DFT results

[HISS] SnGa2GeSe2 [#8] (remark: doubtful: it includes the strain energy of another functional's geometry): energy of mixing from GaGeSe and GaSnSe in the R-3m structure = -7.421 meV/atom
[LDA] Ga4Sn3GeSe4 [Cm] (remark: doubtful: it includes the strain energy of another functional's geometry): energy of mixing from GaGeSe and GaSnSe in the R-3m structure = 5.632 meV/atom